Calculated properties

Crystal  Symmetry  System  Theory  Remark  Result
adsorbed Al(acac)(CH₃) on the aluminum-terminated (100) face of NiAl  -  acac: acetylacetonate  optB88-vdW//rev-vdW-DF2  the same calculation in rev-vdW-DF2 missed its lab check  formation energy (reference phases: Al(s), CH₄(g), H₂O(g), H₂(g)) 0.60 eV
elementary step Ru(cyclo[CCHCHCHCH])(ads) → Ru(ads) + cyclo[CCHCHCHCH](ads) on the Ru(0001) surface  -  -  harmonic transition-state theory on RPBE//rev-vdW-DF2  an adsorbate's ring lies on the surface, and has nearly left its metal  log10 of the forward rate constant in s⁻¹ at 200 °C 5.0; log10 of the forward rate constant in s⁻¹ at 300 °C 6.5; log10 of the forward rate constant in s⁻¹ at 400 °C 7.5
gaseous Zr(OMe)4  -  name: tetramethoxozirconium  G0W0@ωB97X-D3(BJ)//ωB97X-D3(BJ)  not checked against measurements  ionization energy of occupied level 7, counted from the highest, degenerate levels grouped 15.3 eV; ionization energy of occupied level 8, counted from the highest, degenerate levels grouped 21.6 eV; ionization energy of occupied level 9, counted from the highest, degenerate levels grouped 29.7 eV; ionization energy of occupied level 10, counted from the highest, degenerate levels grouped 37.2 eV
*CH₃CH₂CH₂ → *CH₃CHCH₂ + *H on Mo₅Si₃(110) (Si-terminated)  -  -  harmonic transition-state theory on rev-vdW-DF2  this method missed its lab check on barriers  log10 of the forward rate constant in s⁻¹ at 200 °C 2.0; log10 of the forward rate constant in s⁻¹ at 300 °C 3.8; log10 of the forward rate constant in s⁻¹ at 400 °C 5.2; 300 °C reverse rate constant per site at unit coverages, log10(k/s⁻¹) 0.3
wurtzite GaN  P63mc  interstitial Rh, charge 0, spin 1/2, about C1 symmetry, nucleus: Ga with 4 N at 1.89 to 2.12 Å and 1 Rh at 2.30 Å, 2.3 Å from the atom with the most spin  r²SCAN on HSE06 geometries  -  ⁶⁹Ga quadrupolar coupling constant CQ 41.5 MHz; net spin within the atom's Voronoi cell 0.000 electrons
monoclinic zirconium dioxide  P2₁/c  C_O-Ga_Zr, charge 0, spin 1/2, on the O site with 3 Zr at a mean 2.09 Å, about C1 symmetry, nucleus: Zr with 7 O at 2.04 to 2.35 Å, 3.32 Å from the atom with the most spin  HSE06  this charge is never the stable one; the isotropic part lacks core polarization  ⁹¹Zr dipolar hyperfine term T (A∥ = a_iso + 2T) -1.58 MHz
Si0.5Ge0.5(100)-(2×1), with one Cl on each dimer atom  -  Ga atom (in C4H10Ga; bonded to 2 C, and to 2 Cl of the surface) of reacted GaEt3 (split into C4H10ClGa (with Cl from the slab, on Cl) and C2H5 (on Ge)), coverage 0.82 per nm²  r²SCAN ΔSCF on r²SCAN+rVV10 geometries  its lab check passed, but had no case like this; one random arrangement of the alloy; its calibration, in a metal, may not carry over; other products may be lower  Ga 2p3/2 binding energy (referenced to the vacuum level of the adsorbate-free surface, calibrated to one measured line) 1122.81 eV
non-crystalline In–Ga–Zn oxide with [In]:[Ga]:[Zn] = 5:1:6  -  Zn atom (bonded to 4 O; 2.78 Å from the defect) at an O vacancy with one H 2.5 Å away (charge -1; as H on metal; the missing O was bonded to 2 In and 2 Zn; the metals nearest to the vacant site are In at 1.6 Å, In at 1.9 Å, In at 2.5 Å, Zn at 2.5 Å and Zn at 2.8 Å)  HSE06 on r²SCAN geometries  such values missed their lab check; a learned potential made the glass; it may ionize in a larger cell; metals trap two of the electrons, and in HSE06 such forms are almost never as stable as charge +1; includes a lasting rearrangement of the glass  ⁶⁷Zn quadrupole coupling constant (C_Q) 29.3 MHz